Computed values

ScAlN2 in P3m1, +2.4% biaxial strain in the (0001) plane / AM05 / calculated band gap: 2.88 eV
BaHgO2 in No. 166 / HSE06@PBE / calculated band gap: 3.93 eV
antifluorite Li2S, +4.5% shear strain between [110] and [001] / revPBE / calculated band gap: 3.51 eV
ordered Ga0.5Al0.5N in No. 123, +0.75% uniaxial strain along [110] / PW91 / calculated band gap: 1.06 eV
SiC in Imm2 / r2SCAN+rVV10 / calculated band gap: 0.46 eV; vs expt.: SiC (3C): band gap 2.3 eV (indirect; same value listed for 0 K and room temperature)
B2 IrAl in No. 221 / DFT-PBEsol / calculated band gap: 0.00 eV
ordered Mg0.5Zn0.5O in No. 156, -2% biaxial strain in the (0001) plane / DFT-PBEsol / calculated band gap: 1.73 eV; vs expt.: Mg0.5Zn0.5O (alloy): band gap 4.5 eV (film, metastable solid solution)
Sr4SO3 in No. 221 / DFT-PBEsol / calculated band gap: 2.60 eV
ordered Sr0.5Ca0.5F2 in No. 123 / DFT-PBEsol / calculated band gap: 6.84 eV
HfSiC2 in No. 115, +0.75% biaxial strain in the (001) plane / LAK / calculated band gap: 0.37 eV
zinc-blende BP, +1% uniaxial strain along [111] / DFT-HSE06 / calculated band gap: 2.01 eV; vs expt.: unstrained BP (adamantine, F-43m): band gap 2.0 eV (300 K)
RuNi in No. 164 / DFT-r2SCAN / calculated band gap: 0.00 eV